Formula	Symmetry	Case	Theory	Remark	Initial-state chemical shift of the Se 3d binding energy with respect to the defect-free host, averaged over 4 atoms located 2.9 Å from the center of the defect [eV]	Initial-state chemical shift of the Zn 2p binding energy with respect to the defect-free host, averaged over 11 atoms located 4.1 Å from the center of the defect [eV]	Initial-state chemical shift of the Se 3d binding energy with respect to the defect-free host, averaged over 4 atoms located 4.7 Å from the center of the defect [eV]
zinc-blende ZnSe	F-43m	Pb on Zn's site, charge 0	r²SCAN	such values missed their lab check, which had only other elements	-0.28	0.01	0.04